Computed values

crystal	method	remark	result
junction between β-Al<sub>1.5</sub>In<sub>0.5</sub>O<sub>3</sub> and β-In<sub>0.25</sub>Ga<sub>1.75</sub>O<sub>3</sub> (substrate: β-In<sub>0.25</sub>Ga<sub>1.75</sub>O<sub>3</sub>(001))	a dielectric-dependent hybrid + spin-orbit coupling	this method failed a lab check: barrier for holes	valence band lineup (β-Al<sub>1.5</sub>In<sub>0.5</sub>O<sub>3</sub> measured from β-In<sub>0.25</sub>Ga<sub>1.75</sub>O<sub>3</sub>) -0.327 eV
junction between β-Al<sub>0.25</sub>Ga<sub>1.75</sub>O<sub>3</sub> and β-Ga<sub>2</sub>O<sub>3</sub> (substrate: β-Al<sub>1.25</sub>Ga<sub>0.75</sub>O<sub>3</sub>(010))	a dielectric-dependent hybrid + spin-orbit coupling	this method failed a lab check: barrier for holes	valence band lineup (β-Al<sub>0.25</sub>Ga<sub>1.75</sub>O<sub>3</sub> measured from β-Ga<sub>2</sub>O<sub>3</sub>) 0.020 eV
junction between KTaO<sub>3</sub> and SrTi<sub>0.25</sub>Ge<sub>0.75</sub>O<sub>3</sub> (substrate: SrTiO<sub>3</sub>(001))	a dielectric-dependent hybrid + spin-orbit coupling	-	valence band lineup (KTaO<sub>3</sub> measured from SrTi<sub>0.25</sub>Ge<sub>0.75</sub>O<sub>3</sub>) -0.412 eV; computed band gap E<sub>g</sub> of KTaO<sub>3</sub> 3.854 eV; computed band gap E<sub>g</sub> of SrTi<sub>0.25</sub>Ge<sub>0.75</sub>O<sub>3</sub> 4.123 eV
junction between InAs and CdSe (substrate: GaSb(110))	HSE06 + spin-orbit coupling	-	valence band lineup (InAs measured from CdSe) 0.825 eV; computed band gap E<sub>g</sub> of InAs 0.253 eV; computed band gap E<sub>g</sub> of CdSe 1.389 eV